Calculated properties

Q: What does rev-vdW-DF2//r2SCAN+rVV10 give for the removal of one surface atom as CuI2(g) on Cu(111) + 6.1 I/nm² (adsorbed on the bare surface) (0.66 nm² cell) (remark: not checked against measurements; an upper bound)?
A: The removal energy (at the easiest site found, with any ligands taken from the surface) is 4.70 eV.

Q: What does rev-vdW-DF2//r2SCAN+rVV10 give for the removal of one surface atom as SiF2(g) on Si(100)-(2×1), with one H on each dimer atom, after replacing 1.7 H per nm² by F (1.18 nm² cell) (remark: not checked against measurements; an upper bound)?
A: The removal energy (at the easiest site found, with any ligands taken from the surface) is 4.93 eV.

Q: What does RPBE//r2SCAN+rVV10 give for the removal of one surface atom as SiF4(g) on initially bare Si0.5Ge0.5(100), with buckled dimers (p(2×2)), after adsorbing 13.1 F per nm² (1.23 nm² cell) (remark: not checked against measurements; a rebuilt layer, which a real surface needn't reach; an upper bound; one random arrangement of the alloy)?
A: The removal energy (at the easiest site found, with any ligands taken from the surface) is 0.44 eV.

Q: What does r2SCAN+rVV10 give for the removal of one surface atom as AlO(g) on Al(100) + 18.9 O/nm² (adsorbed on the bare surface) (1.27 nm² cell) (remark: not checked against measurements; a rebuilt layer, which a real surface needn't reach; an upper bound)?
A: The removal energy (at the easiest site found, with any ligands taken from the surface) is 6.81 eV.

Q: What does rev-vdW-DF2//r2SCAN+rVV10 give for the removal of one surface atom as H2O(g) on monoclinic HfO<sub>2</sub> (-111), hydroxylated to 2.3 terminal and 2.3 bridging OH per nm², with 3.1 HF adsorbed per nm² (1.31 nm² cell) (remark: not checked against measurements; an upper bound)?
A: The removal energy (at the easiest site found, with any ligands taken from the surface) is 1.01 eV.